Simulation summary

When In4Co (space group #229) is calculated with DFT (LDA), the N(E) within ~0.2 eV of EF is 0.825 states/eV per atom, the spin polarisation near the Fermi level is -13.11 % and the max. atomic spin moment ms is 0.320 Bohr magnetons.
We ran GFN1-xTB (tight binding) on HgBe4Te5 (space group #119) and found that its Voigt–Reuss–Hill shear modulus is 46.36 GPa, its Young's modulus E in the Hill approximation is 116.3 GPa, its C11 is 151.2 GPa, its C12 is 27.57 GPa, its C13 is 56.80 GPa and its C33 is 124.8 GPa.
We ran PET-OMat-S (machine-learned potential) on Rh7W (space group #225) and found that its Voigt–Reuss–Hill shear modulus is 139.7 GPa, its Young's modulus E in the Hill approximation is 355.0 GPa, its C11 is 390.1 GPa, its C12 is 191.7 GPa, its C44 is 175.7 GPa and its Poisson's ratio from the Hill-averaged bulk and shear moduli is 0.271.
When Ga3Se2S (space group P3m1) (+1.5% biaxial strain in the (0001) plane, other dimensions held) is calculated with HSE06+D3, the electron effective mass is 0.22 m₀.
We ran DFT-PBEsol on In2Nb3Ta3 (space group #107) and found that its N(E) within ~0.2 eV of EF is 0.582 states/eV per atom, its Voigt–Reuss–Hill shear modulus is 71.54 GPa, its Young's modulus E in the Hill approximation is 187.2 GPa, its C11 is 292.9 GPa, its C12 is 99.45 GPa and its C13 is 122.7 GPa.
When Hg6MgTe7 (space group #160) is calculated with hybrid DFT (HSE06), the theoretical minimum vertical band gap is 0.166 eV.
When CdAu2SiS3Te (space group #8) is calculated with hybrid DFT (HSE06), the theoretical minimum vertical band gap is 1.118 eV.
When LiZnBN2 (space group I-4m2) is calculated with r2SCAN+rVV10, the mean atomic volume is 12 Å3/atom.
When NiPt9Ta2 (space group #123) is calculated with hybrid DFT (HSE06), the net magnetic moment μ is 0.1 μ_B/atom.
When LiGeBiSe3 (space group #156) is calculated with hybrid DFT (HSE06), the crystallographic density Dx is 6.109 g cm⁻³, the average nearest-neighbor distance ⟨dNN⟩ is 2.789 Å, the cell parameter a is 4.049 Å, the c-axis lattice parameter is 10.06 Å and the mean Se-site bond distance (CN = 6) is 2.882 Å.
We ran PBEsol+DMFT on Fe4CoCu3B4 (space group Amm2) and found that its largest long-lived d-shell local moment in the paramagnetic state is 1.310 Bohr magnetons, its largest instantaneous d-shell magnetic moment is 2.093 Bohr magnetons and its mass enhancement m*/m is 2.615.
When Pt4ZrHfLi2La2 (space group #21) is calculated with DFT-PBEsol (remark: without LO-TO splitting), the maximum zone-center phonon frequency (no LO-TO splitting) is 443 cm⁻¹.
We ran DFT-PBEsol on NiPt6Fe (space group #123) (biaxial ε∥ = +4.5%, (001) plane) and found that its mean atomic volume is 15 Å3/atom.
We ran PBEsol+SOC on NpMn2 (space group Fd-3m) (remark: doubtful: the run may have ended in a false, metastable or unconverged electronic or spin state) and found that its N(E) within ~0.2 eV of EF is 2.643 states/eV per atom, its max. atomic spin moment ms is 0.471 Bohr magnetons and its largest single-atom μ_orb (magnitude) is 0.023 Bohr magnetons. Measurements on NpMn2 (cubic Laves phase (MgCu2 type), Fd-3m) find an ordered moment of 0.3 μB (for Np, neutron diffraction or Mössbauer).
When SnSc2CdO6 (space group #146) (under uniaxial strain of +1% in the [0001] direction) is calculated with r2SCANh, the theoretical minimum vertical band gap is 4.107 eV and the optical transition energy (median) is 9.232 eV.
When Nb3TiC2P2 (space group #156) is calculated with r2SCAN+rVV10+SOC, the mean atomic volume is 13 Å3/atom.